When YWN2 in C2/m is calculated with r²SCAN, the heat of formation is -1.0 eV per atom.